Simulation summary

## NbAlC (P4/nmm), (110) surface, 11.1 Å film
PBEsol results
γ_surf: 1.43 J/m^2